Calculated properties

According to rSCAN, ZnCdSSe [P3m1] (lattice parameters set to MgZnSSe values) has an electron band mass of 0.15 m_0.